Simulation summary

A surface Zn atom (bonded to 3 O, and to O of the adsorbate; 1.5 Å below the adsorbate-free surface's top heavy atom) beside the adsorbed product of the step O-ZnMe* + H2O → O-Zn(OH)* + CH4 (earlier: ZnMe2 binds at O-H and loses Me as CH4) on hydroxylated wurtzite ZnO(0001) surface with 5.6 OH per nm² in bridge sites (adsorbate coverage of 0.92 per nm²) was studied in r²SCAN ΔSCF on r²SCAN+rVV10 geometries (remark: its lab check passed, but had no case like this; the slab has an unscreened polarization field; the slab's own field lowers the top's lines by roughly 0.2 eV against the substrate's; the product may have lower forms), where its Zn 2p3/2 CLS relative to the substrate component equals 0.05 eV and its Zn 2p3/2 BE shift from the substrate line (initial-state part only) equals -0.03 eV.